Simulation summary

Calculations on Al3Mg6Bi2SbTe6 (P31m) (start: r²SCAN, carriers: holes) with G0W0 from r2SCAN (remark: or more) yield a hole mass mh at the G_0W_0 level (max. over directions) of 50 mₑ.
Calculations on MoWS8 (P1) (start: r²SCAN, carriers: holes) with G0W0 from r2SCAN (remark: or more) yield a hole mass mh at the G_0W_0 level (max. over directions) of 50 mₑ.